Crystal	Symmetry	Case	Method	Remark	Surface energy [J m-2]
YScN2	No. 12	(0 1 0) surface, 6.6 Å film	DFT-LDA	doubtful: it includes the strain energy of another functional's geometry	2.5
fluorite-type nickel disilicide	-	(1 1 1) surface, 9.3 Å film	r2SCAN meta-GGA	doubtful: it includes the strain energy of another functional's geometry	1.1